Calculated properties

bare Cu(111) surface, reaction [C6H3N3]H* + RuO4 → [C6H3N3]ORuO2(OH)* at a full inhibitor layer of benzotriazole (bound by benzotriazole → C6H4N3* + ½ H2; 4.7 per nm²), 1.48 nm² surface unit cell; optB88-vdW//r2SCAN+rVV10 (remark: not checked against measurements; from a constrained structure, not a true saddle; the adsorbed precursor is ionized, so this holds only at about one per cell); activation barrier (from the adsorbed state): 0.88 eV
amorphous Si3N4 surface with 4.3 NH2 nm⁻² and 4.3 NH nm⁻², reaction N-H* + Hf(MeCp)2Me2 → N-Hf(MeCp)Me2* + MeCpH (Hf(MeCp)2Me2 = dimethylbis(methylcyclopentadienyl)hafnium), 2.33 nm² surface unit cell; rev-vdW-DF2//r2SCAN+rVV10 (remark: r2SCAN+rVV10 missed its lab check on barriers; its edge-sharing tetrahedra may be unusually reactive; one patch of a glass that a learned potential made; the slab has a lower form); activation barrier (from the adsorbed state): 1.84 eV; transition-state energy (relative to the separated reactants): 1.09 eV
(001)-(2×1) surface of Si, clean away from the reaction site, reaction F* + H* → HF(g) (recombinative desorption) at the two atoms of one dimer (Ge-F and Ge-H), surface cell area 2.36 nm²; r2SCAN+rVV10 (remark: this method missed its lab check on barriers); activation barrier: 1.71 eV; reverse barrier (from the adsorbed products): 0.37 eV
a-Al2O3 surface, OH coverage 7.2 nm⁻², reaction O-H* + HfCl4 → O-HfCl3* + HCl (first ligand exchange), surface cell area 1.11 nm²; rev-vdW-DF2//r2SCAN+rVV10 (remark: r2SCAN+rVV10 missed its lab check on barriers; one patch of a glass that a learned potential made; other bonds change too; the saddle may be that of another motion); activation barrier (from the adsorbed state): 0.81 eV; transition-state energy (relative to the separated reactants): -1.32 eV; reverse barrier (from an intermediate): 0.11 eV; overall barrier (largest rise from any state to a later one, desorption included): 1.01 eV
monoclinic HfO2(-111) with hydroxyl coverages of 2.3 OH/nm² (terminal) and 2.3 OH/nm² (bridging), reaction OH* + EtSH → SEt* + H2O (surface group's replacement), surface cell area 1.31 nm²; rev-vdW-DF2//r2SCAN+rVV10 (remark: not checked against measurements; the barrier may be largely the molecule's release from another site); activation barrier (from the adsorbed state): 0.34 eV; transition-state energy (relative to the separated reactants): -0.63 eV; reverse barrier (from the adsorbed products): 0.21 eV; overall barrier (largest rise from any state to a later one, desorption included): 1.08 eV
β-ZrF4 (-111) surface, ligand transfer F* + Hacac → acac* + HF, which hands acac to a top Zr atom (originally bonded to 6 F), surface unit cell of 1.80 nm²; rev-vdW-DF2//r2SCAN+rVV10 (remark: r2SCAN+rVV10 missed its lab check on barriers; a higher saddle may lie on the way; the barrier may be largely the molecule's release from another site); activation barrier (from the adsorbed state): 0.99 eV; transition-state energy (relative to the separated reactants): -0.30 eV; reverse barrier (from the adsorbed products): 0.05 eV; overall barrier (largest rise from any state to a later one, desorption included): 1.04 eV
amorphous Si2N2O with 1.7 NH2, 3.4 OH and 3.4 NH per nm², reaction N-H* + HfCl4 → N-HfCl3* + HCl, 1.18 nm² cell; HSE06-D3(BJ)//r2SCAN+rVV10 (remark: r2SCAN+rVV10 missed its lab check on barriers; a lower path may exist; includes a surface proton's move; its edge-sharing tetrahedra may be unusually reactive; one patch of a glass that a learned potential made; the slab has a lower form); activation barrier (from the adsorbed state): 1.68 eV
bare Mo(110) surface, reaction C4H9S* → C4H9* + S* at a full inhibitor layer of butanethiol (bound by BuSH → C4H9S* + ½ H2; 5.9 per nm²), 1.54 nm² surface unit cell; RPBE//r2SCAN+rVV10 (remark: r2SCAN+rVV10 missed its lab check on layers' densities and losses; a structure isn't fully relaxed); activation barrier: 1.02 eV
amorphous SiO2 with 4.1×10¹⁴ OH/cm², reaction AcOH → OAc* + H* (by O-H scission, opening one of the surface's Si-O bonds; AcOH = acetic acid), 1.45 nm² surface unit cell; optB88-vdW//r2SCAN+rVV10 (remark: r2SCAN+rVV10 missed its lab check on barriers; a lower path may exist; one patch of a glass that a learned potential made; the slab has a lower form); activation barrier (from the adsorbed state): 1.49 eV; transition-state energy (relative to the separated reactants): 0.30 eV
Ru(0001), with a full layer of H in fcc hollows, reaction aniline → C6H6N* + H* (by C-H scission), 1.01 nm² cell; rev-vdW-DF2//r2SCAN+rVV10 (remark: r2SCAN+rVV10 missed its lab check on barriers); activation barrier (from the adsorbed state): 2.17 eV; transition-state energy (relative to the separated reactants): 1.49 eV
amorphous TiO2 with 4.1×10¹⁴ OH/cm², reaction O-H* + SiMe2(NMe2)2 → O-SiMe2(NMe2)* + HNMe2 (SiMe2(NMe2)2 = bis(dimethylamino)dimethylsilane), 1.46 nm² surface unit cell; HSE06-D3(BJ)//r2SCAN+rVV10 (remark: r2SCAN+rVV10 missed its lab check on barriers; one patch of a glass that a learned potential made; the saddle may be that of another motion); activation barrier (from the adsorbed state): 0.22 eV; transition-state energy (relative to the separated reactants): -1.10 eV
hydroxylated monoclinic ZrO2(-111), with 4.5 bridging OH per nm², reaction C4H9S* + H* → BuSH at a full inhibitor layer of butanethiol (bound by BuSH + OH* → C4H9S* + H2O; 3.0 per nm²), 1.33 nm² cell; r2SCAN+rVV10 (remark: this method missed its lab check on layers' densities and losses); activation barrier: 0.94 eV; reaction energy (to the adsorbed products): 0.92 eV; reaction energy (to the separated products): 2.00 eV; desorption energy of the gaseous product: 1.08 eV
bare W(110) surface, reaction [S]* + Mo(PhEt)2 → [S]Mo(PhEt)* + PhEt (Mo(PhEt)2 = bis(ethylbenzene)molybdenum) at a full inhibitor layer of butanethiol (bound by BuSH → C4H9* + S* + ½ H2; 2.7 per nm²), 1.48 nm² surface unit cell; rev-vdW-DF2//r2SCAN+rVV10 (remark: not checked against measurements; from a constrained structure, not a true saddle); activation barrier (from the adsorbed state): 2.51 eV
slab of Si(100)-(2×1) with one NH2 and one H bonded to every dimer, NH2 lining one side of the row and H the other, etch step (*Si)2(*SiH)Si(NH2) + HF(g) + H2O(g) → (*Si)(*SiH)SiF(NH2) + *SiH + H2O(g) (HF breaking the Si-Si back bond, with H2O as the proton's relay), 1.18 nm² supercell; HSE06-D3(BJ)//r2SCAN+rVV10 (remark: r2SCAN+rVV10 missed its lab check on barriers); activation barrier (from the adsorbed state): 2.26 eV; transition-state energy (relative to the separated reactants): 1.02 eV; reverse barrier (from the adsorbed products): 1.90 eV
NH2/NH3-terminated AlN(0001), with NH2 on 3/4 and NH3 on 1/4 of the topmost Al atoms, reaction N-H* + HfCp2Cl2 → N-Hf(C5H5)2Cl* + HCl (HfCp2Cl2 = dichlorobis(cyclopentadienyl)hafnium), 1.00 nm² surface unit cell; r2SCAN+rVV10 (remark: this method missed its lab check on barriers; a higher saddle may lie on the way; the polar slab has an unscreened field); activation barrier (from the adsorbed state): 1.89 eV; transition-state energy (relative to the separated reactants): 1.14 eV
hydrogen-covered silicon (001)-2×1 surface with a single carbon atom in the nearest like top-layer site without a bond to the reaction site, reaction H* + H* → H2(g) (recombinative desorption) at neighbouring atoms of two dimers in one row (Si-H and Si-H), surface cell area 2.36 nm²; ωB97M-V//r2SCAN+rVV10 (remark: r2SCAN+rVV10 missed its lab check on barriers); activation barrier: 2.89 eV; reverse barrier (from the adsorbed products): 0.26 eV; overall barrier (largest rise from any state to a later one, desorption included): 2.89 eV
hydrogenated amorphous silicon, with 10% H (modelled as H12Si108), reaction Si-Si + HF → Si-F + H-Si of one molecule with one Si-Si bond, at one 2.45 Å bond picked for a low transition state, with the attacked Si bonded to 4 Si, and the leaving Si to 4 Si at angles of 102°, 114° and 118° to the bond; PBE0-D3(BJ) on r2SCAN+rVV10 geometries (remark: barely checked against measurements; a learned potential made the glass; other bonds change too; probably about 0.2 eV too low, to judge by coupled cluster on molecules; the highest of 4 saddles; a higher saddle may lie on the way); activation barrier (from the molecule's lowest state beside the bond): 0.92 eV
clean Si(001)-2×1, with one As atom in the nearest like top site that isn't bonded to the site, reaction BH3(g) → BH2* + H* (dissociative adsorption) at the two atoms of one dimer (bare Si and bare Si), 2.36 nm² cell; HSE06-D3(BJ)//r2SCAN+rVV10 (remark: r2SCAN+rVV10 missed its lab check on barriers); activation barrier (from the adsorbed state): 0.07 eV; transition-state energy (relative to the separated reactants): -2.12 eV; reverse barrier: 0.03 eV
W native oxide, modeled as a-WO3 with 4.1 OH/nm², reaction OH* + EtOH → OEt* + H2O (EtOH = ethanol), 1.46 nm² surface unit cell; rev-vdW-DF2//r2SCAN+rVV10 (remark: r2SCAN+rVV10 missed its lab check on barriers; one patch of a glass that a learned potential made); activation barrier (from the adsorbed state): 1.37 eV; transition-state energy (relative to the separated reactants): 0.49 eV
otherwise clean Ge(001)-2×1 with one P atom at the other end of the first atom's dimer, reaction H* + H* → H2(g) (recombinative desorption) at neighbouring atoms of two dimers in one row (Ge-H and Ge-H), surface cell area 2.56 nm²; rev-vdW-DF2//r2SCAN+rVV10 (remark: r2SCAN+rVV10 missed its lab check on barriers); activation barrier: 1.33 eV; reverse barrier (from the adsorbed products): 0.42 eV
clean GaN(11-20) surface, reaction In (adatom) + Ga (top layer) → In (top layer) + Ga (adatom) (an adatom's exchange into the top layer), surface cell area 1.14 nm²; r2SCAN+rVV10 (remark: not checked against measurements; its electronic state is in doubt); activation barrier: 2.19 eV; reverse barrier: 0.90 eV
amorphous AlF3 model, ligand transfer F* + Al(CH3)3 → CH3* + AlF(CH3)2, which hands CH3 to a top Al atom (originally bonded to 5 F), surface unit cell of 1.39 nm²; ωB97M-V//r2SCAN+rVV10 (remark: r2SCAN+rVV10 missed its lab check on barriers; a higher saddle may lie on the way; one site of one small amorphous model); activation barrier (from the adsorbed state): 0.09 eV; transition-state energy (relative to the separated reactants): -0.68 eV; reverse barrier (from the adsorbed products): 0.83 eV; overall barrier (largest rise from any state to a later one, desorption included): 1.25 eV
hydroxylated rutile SnO2(110), with 4.7 terminal OH and 4.7 bridging OH per nm², reaction OH* + BuSH → SBu* + H2O (BuSH = butanethiol), 1.29 nm² surface unit cell; optB88-vdW//r2SCAN+rVV10 (remark: r2SCAN+rVV10 missed its lab check on barriers; sensitive to the slab's thickness); activation barrier (from the adsorbed state): 1.14 eV; transition-state energy (relative to the separated reactants): 0.34 eV
H-terminated Ge(111), reaction SiH4(g) + H* → SiH3* + H2(g) (exchange with a surface group; the molecule's Si atom gives one of its own H atoms to the leaving group, and takes the surface's) at a surface Ge atom, surface cell area 1.25 nm²; r2SCAN+rVV10 (remark: not checked against measurements); activation barrier (from the adsorbed state): 2.36 eV; transition-state energy (relative to the separated reactants): 2.23 eV; reverse barrier (from the adsorbed products): 2.55 eV; overall barrier (largest rise from any state to a later one, desorption included): 2.36 eV